At the hybrid DFT (HSE06) level, near-interfacial H_i defect in an a-La2O3/a-SiO2 stack (charge-dependent bonding (+1: 1 La + 1 O, -1: 3 La), 3.0 Å within a-La2O3 from interface 2) (remark: one site in one model; its depth differs with its charge; this method missed its lab check) shows an E_t − E_v (+1/-1), a-La2O3 of 3.19 eV, a trap depth below the conduction band of amorphous La2O3, +1/-1 transition of 1.53 eV, an E_t − E_v (+1/-1), a-SiO2 of 5.30 eV and a trap depth below the conduction band of amorphous SiO2, +1/-1 transition of 2.17 eV.
At the TASK level, V_O near the a-La2O3/a-HfO2 interface (4.9 Å deep in the a-La2O3 layer measured from interface 1, bonded to 4 La) (remark: one site in one model; the glass itself may hold the carrier; the same calculation in HSE06 missed its lab check) shows an E_t − E_v (0/-1), a-La2O3 of 3.86 eV and an E_t − E_v (-1/-2), a-La2O3 of 4.22 eV.